DFT results

amorphous InGaZnO4 generated with a cooling rate of 270 K/ps, O atom (bonded to 1 In, 2 Ga and 1 Zn; 3.43 Å from the defect) at interstitial H (charge +1; as a hydroxyl; nearest metals Ga at 2.3 Å, In at 2.5 Å, Ga at 2.5 Å, Zn at 2.6 Å and Ga at 2.7 Å)
functional: r2SCAN
remark: such values missed their lab check; a learned potential made the glass
¹⁷O quadrupolar coupling constant C_Q: 2.82 MHz
quadrupolar asymmetry: 0.80